formula	space group	case	functional	remark	result
Y2ZrPd9	P4/mmm	-	HSE	-	density of electronic states g(E) within roughly 0.4 eV on either side of the Fermi level 0.207 states/eV per atom
hexagonal Ag₂Pd₃Y₃	P6₃/mcm	(101̄1) surface, 8.8-Å-thick slab	HSE	doubtful: it includes the strain energy of another functional's geometry	surface energy σ 1.2 J/m2
rhombohedral Cu₆Pt	R3̄	-	EAM (force field)	-	K_0 145 GPa
monoclinic Ba₂SiSe₂S₂	P2₁/m	-	r²SCAN	doubtful	hole eff. mass (directional harmonic avg.) 0.540 m0